{"formula": "(0001)-oriented 4H-SiC in which every outermost silicon atom carries one hydrogen atom", "case": "etch step (*C)3Si• + BCl3(g) → (*C)3SiCl + BCl2(g) (the dangling bond taking Cl from BCl3), 0.98 nm² supercell", "xc": "RPBE//r²SCAN+rVV10", "remark": "not checked against measurements; on the hexagonally stacked one of this polytype's two terraces", "E_ads = E(surface + reactant) − E(surface) − E(reactant) [eV]": 0.13, "ΔE_rxn with reactants and products at infinite separation [eV]": 0.57, "energy change on forming the adsorbed products from the separated reactants [eV]": 0.70, "E_des of the gaseous product [eV]": -0.12}